compound  symmetry  functional  average atomic basin volume of molybdenum from Bader analysis [Å³]  average atomic basin volume of rhodium from Bader analysis [Å³]  average atomic basin volume of copper from Bader analysis [Å³]
MoRh<sub>2</sub>Cu  Pmmn, orthorhombic  r²SCAN  12.9  15.3  10.9